PBEsol+DMFT predicts that MnCuF₆ [R3̄, #148] (keeping the MnAgF₆ lattice) has a largest lasting moment of a d shell in the paramagnet of 2.971 μB and a largest instantaneous moment of a d shell of 3.106 μB.
PBEsol+DMFT gives Ti₂Nb₄CN₅ [P3m1, #156] a largest lasting moment of a d shell in the paramagnet of 0.223 μB, a largest instantaneous moment of a d shell of 1.631 μB and a mass enhancement of the quasiparticles of 1.212.
PBEsol+DMFT gives HfNbC [R3m, #160] a largest lasting moment of a d shell in the paramagnet of 0.097 μB, a largest instantaneous moment of a d shell of 1.700 μB and a mass enhancement of the quasiparticles of 1.060.
PBEsol+DMFT gives CoNi2 [I4/mmm] (+1% biaxial strain in the (001) plane, other dimensions held) a largest lasting moment of a d shell in the paramagnet of 1.165 μB, a largest instantaneous moment of a d shell of 1.717 μB and a mass enhancement of the quasiparticles of 2.598.
PBEsol+DMFT gives TiSnPtSe₆ [P3m1, #156] a largest lasting moment of a d shell in the paramagnet of 0.041 μB and a largest instantaneous moment of a d shell of 1.451 μB.
PBEsol+DMFT gives ordered Hf₀.₂Ti₀.₈Se₂ [P3̄m1, #164] a largest lasting moment of a d shell in the paramagnet of 0.072 μB, a largest instantaneous moment of a d shell of 1.463 μB and a mass enhancement of the quasiparticles of 1.090.
PBEsol+DMFT predicts that TiSi [Cmcm, #63] has a largest lasting moment of a d shell in the paramagnet of 0.000 μB, a largest instantaneous moment of a d shell of 1.641 μB and a mass enhancement of the quasiparticles of 1.146.
PBEsol+DMFT gives CrNiP [P6̄2m, #189] a largest lasting moment of a d shell in the paramagnet of 2.342 μB and a largest instantaneous moment of a d shell of 2.942 μB.
PBEsol+DMFT predicts that Zr2NbAu [P4/mmm] has a largest lasting moment of a d shell in the paramagnet of 0.160 μB, a largest instantaneous moment of a d shell of 1.760 μB and a mass enhancement of the quasiparticles of 1.052.
PBEsol+DMFT gives VP₂ [C2/m, #12] (-0.8% uniaxial strain parallel to [001]) a largest lasting moment of a d shell in the paramagnet of 0.090 μB, a largest instantaneous moment of a d shell of 1.786 μB and a mass enhancement of the quasiparticles of 1.147.
PBEsol+DMFT predicts that TiCrMo [Imma, #74] has a largest lasting moment of a d shell in the paramagnet of 0.191 μB, a largest instantaneous moment of a d shell of 2.019 μB and a mass enhancement of the quasiparticles of 1.210.
PBEsol+DMFT gives Sc₃RhZn₂ [P4/mmm, #123] a largest lasting moment of a d shell in the paramagnet of 0.054 μB, a largest instantaneous moment of a d shell of 1.186 μB and a mass enhancement of the quasiparticles of 1.017.
PBEsol+DMFT predicts that Pd8Ga [I4/mmm] has a largest lasting moment of a d shell in the paramagnet of 0.080 μB, a largest instantaneous moment of a d shell of 0.710 μB and a mass enhancement of the quasiparticles of 1.159.
PBEsol+DMFT gives BaCo₂F₆ [P3̄1m, #162] (+2.4% uniaxial strain parallel to [112̄0]) a largest lasting moment of a d shell in the paramagnet of 2.934 μB and a largest instantaneous moment of a d shell of 2.945 μB.
PBEsol+DMFT predicts that Mn₄Rh₄Bi₃Sb [P4̄3m, #215] has a largest lasting moment of a d shell in the paramagnet of 3.911 μB and a largest instantaneous moment of a d shell of 4.008 μB.
PBEsol+DMFT gives Pd₃WSe₅ [R3, #146] a largest lasting moment of a d shell in the paramagnet of 0.026 μB, a largest instantaneous moment of a d shell of 0.825 μB and a mass enhancement of the quasiparticles of 1.029.
PBEsol+DMFT predicts that RhPt₂Sn [P4/mmm, #123] has a largest lasting moment of a d shell in the paramagnet of 0.117 μB, a largest instantaneous moment of a d shell of 1.202 μB and a mass enhancement of the quasiparticles of 1.109.
PBEsol+DMFT gives NbW3 [P4/mmm] a largest lasting moment of a d shell in the paramagnet of 0.000 μB, a largest instantaneous moment of a d shell of 1.695 μB and a mass enhancement of the quasiparticles of 1.015.
PBEsol+DMFT gives B19 TiAu ((001) in-plane biaxial strain of +1%) a largest lasting moment of a d shell in the paramagnet of 0.603 μB, a largest instantaneous moment of a d shell of 1.749 μB and a mass enhancement of the quasiparticles of 1.648.
PBEsol+DMFT gives SrRuO₃ [I4/mcm, #140] ((110) in-plane biaxial strain of -1%) a largest lasting moment of a d shell in the paramagnet of 1.152 μB, a largest instantaneous moment of a d shell of 1.824 μB and a mass enhancement of the quasiparticles of 2.472.
PBEsol+DMFT predicts that L21 ZrRu₂Sn ((001) in-plane biaxial strain of -1%) has a largest lasting moment of a d shell in the paramagnet of 0.000 μB and a largest instantaneous moment of a d shell of 1.434 μB.
PBEsol+DMFT predicts that A15 Nb₃Bi has a largest lasting moment of a d shell in the paramagnet of 0.059 μB, a largest instantaneous moment of a d shell of 1.744 μB and a mass enhancement of the quasiparticles of 1.114.
PBEsol+DMFT predicts that Ta₄NbVN₆ [P6̄, #174] has a largest lasting moment of a d shell in the paramagnet of 0.118 μB, a largest instantaneous moment of a d shell of 1.691 μB and a mass enhancement of the quasiparticles of 1.150.
PBEsol+DMFT gives NbPd₃ [Fmmm, #69] a largest lasting moment of a d shell in the paramagnet of 0.187 μB, a largest instantaneous moment of a d shell of 1.772 μB and a mass enhancement of the quasiparticles of 1.149.
PBEsol+DMFT gives Sc₆Co₂Ni₃Pt [I4mm, #107] a largest lasting moment of a d shell in the paramagnet of 0.296 μB, a largest instantaneous moment of a d shell of 1.430 μB and a mass enhancement of the quasiparticles of 1.316.
PBEsol+DMFT gives RuIr3 [I4/mmm] a largest lasting moment of a d shell in the paramagnet of 0.116 μB, a largest instantaneous moment of a d shell of 1.563 μB and a mass enhancement of the quasiparticles of 1.060.
PBEsol+DMFT gives LiNi2As2 [Fmmm] a largest lasting moment of a d shell in the paramagnet of 0.066 μB, a largest instantaneous moment of a d shell of 0.992 μB and a mass enhancement of the quasiparticles of 1.275.
PBEsol+DMFT gives Ta₂BeNb₃ [R3̄m, #166] a largest lasting moment of a d shell in the paramagnet of 0.114 μB, a largest instantaneous moment of a d shell of 1.734 μB and a mass enhancement of the quasiparticles of 1.058.
PBEsol+DMFT predicts that LaNi₂P₂ [I4/mmm, #139] ((001) in-plane biaxial strain of -1%) has a largest lasting moment of a d shell in the paramagnet of 0.048 μB, a largest instantaneous moment of a d shell of 0.994 μB and a mass enhancement of the quasiparticles of 1.158.
PBEsol+DMFT predicts that TiAu₄ [I4/m, #87] has a largest lasting moment of a d shell in the paramagnet of 0.341 μB, a largest instantaneous moment of a d shell of 1.684 μB and a mass enhancement of the quasiparticles of 1.295.
PBEsol+DMFT predicts that CaMnF₆ [R3̄, #148] (-1.5% uniaxial strain parallel to [0001]) has a largest lasting moment of a d shell in the paramagnet of 2.941 μB and a largest instantaneous moment of a d shell of 3.090 μB.
PBEsol+DMFT predicts that VS [P6̄m2, #187] has a largest lasting moment of a d shell in the paramagnet of 0.303 μB, a largest instantaneous moment of a d shell of 1.905 μB and a mass enhancement of the quasiparticles of 1.344.